compound	symmetry	system	functional	result
tetragonal magnesium zinc oxide (Mg5ZnO6)	P4/mmm, tetragonal	at p = 1.5 GPa	PBEsol	lowest zone-center optical phonon frequency (negative if imaginary) 121.2 cm-1; directionally averaged lattice thermal conductivity κL at 300 K 22.35 W/(m·K); lattice thermal conductivity perpendicular to the c axis at 300 K 26.02 W/(m·K); lattice thermal conductivity κL along c at 300 K 15.01 W/(m·K); lattice thermal conductivity (κxx + κyy + κzz)/3 at 300 K with one isotope per element 23.56 W/(m·K)
CdSb2	I4122	+1.5% biaxial strain in the (110) plane	r2SCAN	lowest zone-center optical phonon frequency (negative if imaginary) 38.45 cm-1
Ti4VPd3	P4/mmm	-	PET-MAD-S 1.6 (machine-learned potential)	lowest zone-center optical phonon frequency (negative if imaginary) 63.32 cm-1
AgTl2AlF6	Fm-3m	-	WC	lowest zone-center optical phonon frequency (negative if imaginary) -35.33 cm-1